rhombohedral RuCoAl2 (No. 166), Sn dopant on an Al site (next to 2 Co and 6 Ru), x_Sn = 6.25% | PBEsol | DOS within ~0.4 eV of E_F 0.603 states/eV per atom
hexagonal SiSn (0001) (No. 194), H-terminated 13.8 Å slab | PBEsol | VBM depth below vacuum 4.52 eV
orthorhombic NaH2AlCO5 (No. 74) | PBEsol | calculated largest gap near E_F 5.132 eV | calculated energy gap between occupied and unoccupied states 5.132 eV
Cd3Hg2Se2Te3 (R3m) | r2SCAN | lattice parameter a 4.534 Å | unit-cell edge length c 55.39 Å